antipolar Pbca phase of ZrO$_{2}$ with Ba substituted on 3.12% of the cation sites and 1.56% of the O sites vacant for charge compensation, film constrained in plane to the (111) net of the polar phase, biaxially strained by -2%, own lowest-energy orientation, alloy modeled by one Zr$_{31}$BaO$_{63}$ SQS
functional: LDA
remark: not checked against measurements
energy relative to the polar o-phase (Pca2_1) film: -25.0 meV per formula unit

antipolar Pbca phase of ZrO$_{2}$ with Ca substituted on 3.12% of the cation sites and 1.56% of the O sites vacant for charge compensation, film constrained in plane to the (111) net of the polar phase, biaxially strained by +3%, own lowest-energy orientation, alloy modeled by one Zr$_{31}$CaO$_{63}$ SQS
functional: r2SCAN
remark: not checked against measurements
energy relative to the polar o-phase (Pca2_1) film: 11.6 meV per formula unit